r²SCAN+rVV10 predicts that the (2 1 0) face of ZrTc2Zn [No. 225] (remark: perhaps lowered by a distortion) has a surface energy of 1.76 J/m².
DFT (r2SCAN) gives CaFeH3 [No. 221] a density of 3.85 g/cm³, an energy above competing phases of 192 meV/atom, a cohesive energy of 3.10 eV/atom and a states at Fermi level of 0.13 per eV per atom.
DFT (r2SCAN) gives Li16Cu5Al11 [No. 217] a bulk modulus of 55 GPa.
r²SCAN+U predicts that NaCuO2 [Cmcm] has a theoretical least direct gap of 1.35 eV.
the Boltzmann equation for a metal (r²SCAN, scaled by Ziman's formula, with PBEsol's spin-orbit correction) predicts that KAg3Au2 [No. 191] (spin-orbit: if heavy) has a phonon-limited resistivity at 77 K by Ziman's formula in r2SCAN, with any correction for spin-orbit coupling of 2.00 μΩ cm.
r²SCAN+rVV10 gives the (10-10) face of ZnMoN2 [No. 186] a surface energy of 2.92 J/m².
r²SCAN, Reuss's bound at 300 K gives LiN [Pnma] a Reuss bulk modulus at 300 K by r2SCAN of 60.7 GPa.
DFT (r2SCAN) gives the (131) surface of CaPb5 [Cmmm] a work function of 3.54 eV.
hybrid DFT (HSE06) predicts that monoclinic WO2 [P21/c] (temperature: 300) has a lattice thermal conductivity in its best direction at 300 K by the Boltzmann equation in HSE06 of 29.72 W/(m K), a mean lattice thermal conductivity with one isotope of each element at 300 K by the Boltzmann equation in HSE06 of 28.09 W/(m K), a share of the heat-carrying phonons' scattering that is by four-phonon collisions at 300 K by the Boltzmann equation in HSE06 of 1.7 %, a free path beyond which half of the heat is carried at 300 K by the Boltzmann equation in HSE06 of 114.3 nm, a lattice thermal conductivity along a at 300 K by the Boltzmann equation in HSE06 of 24.79 W/(m K) and a lattice thermal conductivity along b at 300 K by the Boltzmann equation in HSE06 of 29.72 W/(m K).
hybrid DFT (HSE06) predicts that La3MoO6 [No. 148] has a free path beyond which half of the heat is carried at 300 K by the Boltzmann equation in HSE06 of 96.1 nm and a share of the heat-carrying phonons' scattering that is by four-phonon collisions in HSE06 at 300 K of 3 %.
anisotropic Eliashberg theory in r²SCAN predicts that Ca2ScO3 [No. 71] has a superconducting temperature by anisotropic Eliashberg theory in r2SCAN, with any correction for spin-orbit coupling of 0.3 K.
hybrid DFT (HSE06) predicts that Rb5AlO4 [No. 61] has a theoretical band gap of 2.81 eV.
Boltzmann equation in PET-MAD, on a structure that the potential relaxed and DFT didn't gives potassium chloride [No. 194] (temperature: 300) a mean lattice thermal conductivity at 300 K by the Boltzmann equation in a learned potential of 2.65 W/(m K), a lattice thermal conductivity in its best direction at 300 K by the Boltzmann equation in a learned potential of 3.20 W/(m K), a lattice thermal conductivity in its worst direction at 300 K by the Boltzmann equation in a learned potential of 2.38 W/(m K), a ratio of the best direction's lattice thermal conductivity to the worst's at 300 K by the Boltzmann equation in a learned potential of 1.34, a mean lattice thermal conductivity with one isotope of each element at 300 K by the Boltzmann equation in a learned potential of 2.68 W/(m K) and a mean width of the phonons, as a share of their frequency, at 300 K by the Boltzmann equation in a learned potential of 3.92 %. Measurements on KCl (Fm-3m) find a thermal conductivity of 7 W/(m K) (273 K).
DFT (r2SCAN) gives LiNb2S4 [No. 164] a formation energy of -1.39 eV per atom.
DFT (r2SCAN) gives the (1 1 0) face of MgSnSbAs [No. 24] a surface energy of 0.56 J/m².
DFT (r2SCAN) predicts that Zn10PbSn [I41/amd] has a volume of 17.2 Å³ per atom.